First-principles data

Calculations on a (100)-oriented cubic Cs2F6KMo surface [Fm-3m, No. 225] with r²SCAN+U yield a γ_surf of 0.39 J/m^2.
With r²SCAN+rVV10, we obtain for a (10-1)-oriented monoclinic PSe2 surface [P21, No. 4] a γ_surf of 0.18 J/m^2.
With r²SCAN+rVV10, we obtain for a (33-1)-oriented monoclinic AgCdGaTe3 surface [Cc, No. 9] a γ_surf of 0.40 J/m^2.
With DFT (r2SCAN), we obtain for the (0001) surface of AlGeSe [R-3m] a γ_surf of 0.03 J/m^2.
Calculations on a (100)-oriented monoclinic GeSSe surface [P21/c, No. 14] with r²SCAN+rVV10 yield a γ_surf of 0.13 J/m^2.
Calculations on a (001)-oriented tetragonal AuRu2Sc3 surface [P4/mmm, No. 123] with DFT (r2SCAN) yield a γ_surf of 1.44 J/m^2.
Calculations on a (210)-oriented orthorhombic CdGaSSb surface [Pca21, No. 29] with DFT (r2SCAN) yield a γ_surf of 0.42 J/m^2.
Calculations on the (001) surface of Ag2Al2Te3Se [C2] with DFT (r2SCAN) yield a γ_surf of 0.35 J/m^2.
Calculations on a (20-1)-oriented monoclinic AgCd3Cl8 surface [C2/m, No. 12] with r²SCAN+rVV10 yield a γ_surf of 0.11 J/m^2.
Calculations on the (100) surface of La3Sc5O12 [Ia-3d] with DFT (r2SCAN) (remark: may be polar) yield a γ_surf of 1.54 J/m^2.
Calculations on the (0001) surface of ZrFe3Ge2 [P63/mmc] with DFT (r2SCAN) yield a γ_surf of 1.81 J/m^2.
With DFT-PBEsol, we obtain for the (001) surface of Nb4Cr2Si5 [Ibam] (no spin) a γ_surf of 2.33 J/m^2.
Calculations on a (10-10)-oriented trigonal Be2Ni3Si surface [P-3m1, No. 164] (spin-paired calculation) with DFT-PBEsol yield a γ_surf of 2.24 J/m^2.
Calculations on the (11-1) surface of CuSn2Sb3 [Cc] with DFT (r2SCAN) yield a γ_surf of 0.50 J/m^2.
With DFT (r2SCAN), we obtain for a (211)-oriented cubic AlNbPd2 surface [Fm-3m, No. 225] a γ_surf of 1.88 J/m^2.
Calculations on the (31-2) surface of Co7Al3 [C2/m] with DFT (r2SCAN) yield a γ_surf of 2.24 J/m^2.
With DFT (r2SCAN), we obtain for a (101)-oriented tetragonal Si4Y2Zr3 surface [P41212, No. 92] a γ_surf of 1.71 J/m^2.
With DFT (r2SCAN), we obtain for a (10-11)-oriented hexagonal IrMg2Sn surface [P63/mmc, No. 194] a γ_surf of 1.21 J/m^2.
With DFT (r2SCAN), we obtain for a (102)-oriented G-type La2O7Si2 surface a γ_surf of 1.03 J/m^2.
With r²SCAN+rVV10, we obtain for the (001) surface of Rb4P2Se9 [C2/c] a γ_surf of 0.28 J/m^2.
Calculations on a (010)-oriented monoclinic GeSc4Te3 surface [P2/c, No. 13] with DFT (r2SCAN) yield a γ_surf of 0.65 J/m^2.
With r²SCAN+rVV10, we obtain for a (116)-oriented tetragonal Ag2BaKTe4 surface [I4mm, No. 107] a γ_surf of 0.49 J/m^2.
With DFT (r2SCAN), we obtain for a (102)-oriented tetragonal CaGe2Ni2 surface [I4/mmm, No. 139] (spin-paired calculation) a γ_surf of 1.19 J/m^2.
With r²SCAN+rVV10, we obtain for the (101) surface of beta-VO(SO4) [Pnma] a γ_surf of 0.56 J/m^2.
Calculations on the (310) surface of PbAl2Br8 [C2/m] with r²SCAN+rVV10 (remark: perhaps lowered by a distortion) yield a γ_surf of 0.11 J/m^2.
Calculations on a (115)-oriented orthorhombic MgN6 surface [Fddd, No. 70] with DFT (r2SCAN) yield a γ_surf of 0.08 J/m^2.
Calculations on a (11-1)-oriented monoclinic ordered MgSiAs1.5P0.5 surface [C2, No. 5] with DFT (r2SCAN) yield a γ_surf of 0.77 J/m^2.
With DFT (r2SCAN), we obtain for a (011)-oriented monoclinic BaRh2Si2 surface [P21/c, No. 14] a γ_surf of 1.07 J/m^2.
With DFT (r2SCAN), we obtain for a (132)-oriented orthorhombic Ge8Ni5Sc9 surface [Immm, No. 71] (spin-paired calculation) a γ_surf of 1.43 J/m^2.
Calculations on a (21-30)-oriented hexagonal AuO2Y surface [P63/mmc, No. 194] with DFT (r2SCAN) yield a γ_surf of 0.97 J/m^2.
With r²SCAN+rVV10, we obtain for a (31-1)-oriented monoclinic Ag2Ba2Sn surface [C2/c, No. 15] a γ_surf of 0.67 J/m^2.
Calculations on a (010)-oriented monoclinic C3Ge3InN surface [Pm, No. 6] with DFT (r2SCAN) yield a γ_surf of 2.03 J/m^2.